bcc Fe [Im-3m], Mn substituting for Fe, 3.12% Mn by PBEsol -> lattice constant a 2.786 Å, mean distance from the doped site to its 8 nearest neighbours 2.404 Å, change in volume per atom -0.172 %
ordered Sn$_{0.25}$Si$_{0.75}$ [P$\bar{6}$m2, No. 187], neutral V$_{\mathrm{Sn}}$, supercell size: 32 atoms, chemical potential limit: Si-rich by PW91 (remark: doubtful: it includes the strain energy of another functional's geometry) -> formation energy 1.69 eV
Au1 Pd1 [R$\bar{3}$m, No. 166], +0.8% biaxial strain in the (0001) plane ({111} of the parent cubic lattice) by revPBE (remark: doubtful) -> density of states within about 0.4 eV of the Fermi level 0.623 states/eV per atom
Au2O3 [Fdd2], (010) surface, 9.6 Å film by r2SCAN -> theoretical band gap 0.41 eV
Os [P63/mmc], (10-10) surface, 14.2 Å film by rev-vdW-DF2 -> density of states within about 0.2 eV of the Fermi level 0.952 states/eV per atom
Cd2SSe [R3m], neutral Se-on-S antisite, 28-atom cell, from the pure elements by MACE-MPA-0 (machine-learned potential) -> formation energy -0.01 eV
Ge5Si7 [R3] by GFN1-xTB (tight binding) -> shear modulus (Hill average) 38.88 GPa, Young's modulus (Hill average) 99.96 GPa, elastic constant C11 136.9 GPa, elastic constant C12 52.36 GPa
Mn1 Ni2, slab model of the (110) surface, film thickness ~8 Å by PBE -> lattice constant a 3.719 Å, lattice constant b 10.21 Å, mean distance to the nearest neighbour 2.438 Å, height between the outermost atoms 5.992 Å
Ni1 O1 [P4$_2$/mmc, No. 131], (101) slab, 4.9 Å thin film by rigid-ion Morse (force field) -> surface energy 0.76 J/m2
TiNbC2 [R-3m], N substituting for C, 1 in 14 by r2SCAN -> density of states within about 0.4 eV of the Fermi level 0.313 states/eV per atom
ordered Si$_{0.5}$Ge$_{0.375}$Sn$_{0.125}$ [P3m1, No. 156], neutral V$_{\mathrm{Ge}}$ (next to 4 Si), 32-atom cell, μ$_i$ = μ$_i$(pure element) by PBEsol -> formation energy 3.04 eV
eta-AuSn4 [Ccce] by PBEsol -> formation energy -0.14 eV/atom; vs measured: AuSn4 (phase not stated): formation enthalpy -9.25 kcal/mol (298.15 K)
9R Li [R-3m], (11-20) surface, 6.1 Å film by r2SCAN -> density of states within about 0.4 eV of the Fermi level 0.525 states/eV per atom
Be3 Hg1 S2 Se2 [R3m, No. 160], (11$\bar{2}$0) slab, 5.5 Å thin film by PBE -> electron affinity 4.25 eV
Cr1 Ge1 Te3, nanosheet by MS2 -> theoretical band gap 0.51 eV
C1 Ge1 Si2 [Pmm2, No. 25], neutral V$_{\mathrm{Si}}$ (next to 2 C), supercell size: 32 atoms by LDA -> density of states within about 0.4 eV of the Fermi level 0.203 states/eV per atom
In4 S2 Se1 Te1 [Cm, No. 8], nanosheet, 3 ML by r²SCAN+D3(BJ) -> cleavage energy 0.24 J/m2
damiaoite (PtIn$_2$), (111) slab, 7.3 Å thin film by PBE (remark: doubtful) -> density of states within about 0.2 eV of the Fermi level 0.566 states/eV per atom
SrCo2P2 [I4/mmm], (101) surface, 3.5 Å film by PBEsol -> net magnetic moment 0.33 μB/atom
Li2Ga, (010) film, about 9 Å thick, with Pd for the outermost Li by PBEsol -> density of states within about 0.2 eV of the Fermi level 0.488 states/eV per atom
Se [P3$_1$21, No. 152] by PBE+D3(BJ) -> lattice constant a 4.064 Å, lattice constant c 5.134 Å; vs measured: a = 4.366, c = 4.959 Å (hexagonal (hP3))
Bi2 Sb1 Sc1 Te6 [Cm, No. 8] by PET-MAD-S 1.6+D3(BJ) (machine-learned potential) -> lowest optical phonon at the zone centre (negative if imaginary) 36.20 cm⁻¹
NaH4N3C3O4 [P-1] by PBE+D3(BJ) -> formation energy -0.92 eV/atom
C1 Ti2 [Fd$\bar{3}$m, No. 227], (001) slab, 6.5 Å thin film by PBE -> surface energy 1.93 J/m2
ordered AlTe$_{0.5}$Se$_{0.5}$ [R3m, No. 160], neutral Li$_{\mathrm{i}}$, supercell size: 28 atoms by HSE06 (remark: doubtful) -> net spin moment of the cell 1 μB
B1 CdS by r2SCAN -> shear modulus (Hill average) 38.73 GPa, Young's modulus (Hill average) 100.5 GPa, elastic constant C11 137.0 GPa, elastic constant C12 55.17 GPa, elastic constant C44 37.33 GPa, Poisson's ratio (Hill average) 0.297; vs measured: CdS (P63mc): Young's modulus 42 GPa; CdS (hexagonal, P63mc): shear modulus 15 GPa (polycrystal, 293 K), Poisson's ratio 0.38 (293 K, polycrystal average from single-crystal data)
Mo1 Re1 S2 Te2 [Imm2, No. 44], (110) slab, 10.0 Å thin film by PBEsol -> ionization energy 4.72 eV
InNbO4 [P2/c], Sn substituting for Nb, 1 in 4 by PBEsol -> net spin moment of the cell 1 μB, largest spin moment on one atom 0.164 μB
H6 Li1 Sr1 Ti1 [F$\bar{4}$3m, No. 216] by HSEsol -> theoretical widest gap near the Fermi level 2.333 eV, theoretical gap between filled and empty levels 0.000 eV, largest spin moment on one atom 0.484 μB
ordered SnS$_{1.5}$Se$_{0.5}$ [Cm, No. 8], nanosheet, 3 ML by PBE+D3 (remark: doubtful) -> hole mass (harmonic mean over directions) 0.462 m_e
S6 Sn2 Ti1 [C2/m, No. 12], nanosheet, 2 ML by PBE+D3(BJ) -> mean distance to the nearest neighbour 2.499 Å, height between the outermost atoms 8.823 Å, mean spacing of the layers 5.752 Å
Al2 Ga1 In1 Te4 [I222, No. 23] by HSE06 (remark: doubtful: it includes the strain energy of another functional's geometry) -> energy of mixing from In3GaTe4 and Al3GaTe4 in the I-42m structure -48.99 meV/atom